CsAu3Cd4 (space group P4/mmm)
functional: r2SCAN+rVV10
density: 9.68 g/cm³
energy above competing phases: 49 meV/atom
cohesive energy: 2.37 eV/atom
states at Fermi level: 0.35 per eV per atom

BaPdSb (space group Pnma)
functional: r2SCAN
density: 7.45 g/cm³
energy above competing phases: 99 meV/atom
cohesive energy: 3.83 eV/atom
states at Fermi level: 0.79 per eV per atom

Li5MgSi2 (space group P-4m2)
functional: PBEsol
density: 1.59 g/cm³
states at Fermi level: 0.26 per eV per atom

LiVWO6 (space group R3)
functional: r2SCAN+rVV10
density: 5.82 g/cm³
cohesive energy: 5.99 eV/atom